- ordered CdS₀.₇₅Te₀.₂₅ (Cm), -1.5% uniaxial strain along [100]: N12 calculated direct band gap 0.625 eV
- Pd-In compound Pd₃In (R-3m): revTPSS N(E) within ~0.4 eV of EF 0.787 states/eV per atom
- Sn3S2Se2Te2 (P3m1): DFT-HSE06 calculated bandgap energy 0.00 eV
- ordered Mg₀.₂₅Cd₀.₂₅Zn₀.₅S (P-42m): PET-MAD-S 1.6+D3(BJ) (machine-learned potential) GH 24.32 GPa, Hill Young's modulus EH 65.30 GPa, single-crystal elastic constant C11 86.11 GPa, single-crystal elastic constant C12 59.23 GPa, single-crystal elastic constant C13 60.13 GPa, single-crystal elastic constant C33 92.61 GPa